Calculated properties

nickel iron fluoride (Ni2FeF7) [P21212]
functional: r2SCAN+U
E_form: -2.4 eV/atom

Sn2VO3(BO3) [P-1]
functional: r2SCAN+rVV10
volume per atom: 12 Å^3/atom

magnesium nickel hydride (Mg2Ni2H) [Cmce], (010) facet, no spin
functional: r2SCAN meta-GGA
vacuum work function: 3.9 eV

Li-Fe-Pd-Al compound Li2Fe3Pd3Al8 [Pm-3m], double counting: fixed, kelvin: 600
functional: PBEsol+DMFT at 600 K with a fixed double counting
spectral weight on magnetic ions normalised to the total at the poorer edge of the DMFT energy gap, assigned 0 if there is no gap or a broad band sets it: 0.00 %

V2MoO8 [P21/m]
functional: r2SCAN+rVV10
net magnetic moment μ: 0.0 μB/atom

Fe3Sb2O4Br4 [Cmce]
functional: r2SCAN+U+rVV10
remark: the magnetic order is undecided
net magnetic moment μ: 0.0 μB/atom

Be4BP [I-4]
functional: r2SCAN meta-GGA
E_form: 0.5 eV/atom

Ti-Nb-Mo compound Ti2NbMo [Immm]
functional: r2SCAN meta-GGA
shear modulus of elasticity: 57 GPa
elastic modulus: 153 GPa

rock-salt thorium monocarbide [Fm-3m]
functional: DFT (PBEsol)
net magnetic moment μ: 0.0 μB/atom

SrMnO4 [I41/a]
functional: r2SCAN meta-GGA
mass per unit volume: 4.17 g/cm3
energy above the lowest-energy combination of other phases: 36 meV atom⁻¹
cohesive energy Ec: 4.89 eV/atom
DOS(EF): 0.45 per eV per atom

ordered Li2SrFeAlAs2.75P0.25 [Cmm2]
functional: r2SCAN meta-GGA
mass per unit volume: 4.26 g/cm3
energy above the lowest-energy combination of other phases: 43 meV atom⁻¹
cohesive energy Ec: 3.56 eV/atom
DOS(EF): 0.02 per eV per atom

CaFe4As12 [Im-3]
functional: r2SCAN meta-GGA
highest magnetic moment on any atom: 0.89 μ_B
saturation magnetization: 0.00 T
magnitude of the spin polarisation of the Fermi-level density of states: 0.00 %
FM stabilisation energy against the most favourable competing order: -5 meV per magnetic atom